Task: estimate the HSE06 on r²SCAN geometries result for a Zn atom (bonded to 4 O; to 3 O without the defect; 2.71 Å from the defect) at interstitial H (charge -1; as a hydroxyl; nearest metals Zn at 2.6 Å, Zn at 2.7 Å, In at 2.7 Å, Ga at 3.1 Å and Ga at 3.3 Å) in amorphous InGaZnO4 (a-InGaZnO4) (remark: such values missed their lab check; a learned potential made the glass; metals trap two of the electrons, and in HSE06 such forms are almost never as stable as charge +1; includes a lasting rearrangement of the glass).
Answer: quadrupole coupling C_Q of ⁶⁷Zn 36.2 MHz